crystal  space group  functional  density of states within about 0.2 eV of the Fermi level [states/eV per atom]  shear modulus (Hill average) [GPa]  Young's modulus (Hill average) [GPa]  elastic constant C11 [GPa]  elastic constant C12 [GPa]  elastic constant C13 [GPa]
tetragonal ordered Nb0.75Ta0.25Mo  No. 123  DFT (PBEsol)  0.632  87.26  233.1  410.8  148.8  149.4